crystal  functional  remark  adatom binding energy relative to the free atom (negative = bound) [eV]
a single Ru adatom on Cu(100) with a quarter monolayer of O  r²SCAN+rVV10  this method missed its lab check on metal adatoms; the adatom is metastable, as it's lower once it enters or rearranges the surface; functionals disagree on its spin; the added element's arrangement is assumed  -4.152